Calculated properties

At the r²SCAN+rVV10 level, cubic Cs₂LiEuBr₆ (space group Fm-3m, #225) shows an energy above hull (E_hull) of 0.0 meV atom⁻¹, an E_coh per atom of 3.40 eV/atom and a calculated density of 4.46 g/cm^3.
According to r²SCAN, LiBaLuO3 (space group Cmcm) has an average volume of lithium atoms by Bader partitioning of 2.7 Å^3, an average volume of barium atoms by Bader partitioning of 23.2 Å^3, an average volume of lutetium atoms by Bader partitioning of 12.0 Å^3 and an average volume of oxygen atoms by Bader partitioning of 15.5 Å^3.